Computed values

Calculations on C8H4As2 (P21/c, No. 14) with r2SCAN+D3(BJ) (remark: doubtful) yield a density of states within about 0.4 eV of the Fermi energy of 0.022 states/eV per atom.
With r2SCAN, we obtain for InSbTe2 (P4/mmm, No. 123) (remark: doubtful: the average over energy may be far from the value at the Fermi level itself, and can even change the other way) a density of states within about 0.4 eV of the Fermi energy of 0.374 states/eV per atom.
With PBEsol, we obtain for Zn5Ir6Al (Immm, No. 71) (+1% uniaxial strain along [100]) a density of states within about 0.4 eV of the Fermi energy of 0.727 states/eV per atom, a strain energy per atom of 1.131 meV atom⁻¹ and a tension-positive uniaxial stress of 2.718 GPa.
With WC, we obtain for SrAuIn (Pnma) (+2.25% biaxial strain in the (001) plane) a density of states within about 0.4 eV of the Fermi energy of 0.532 states/eV per atom.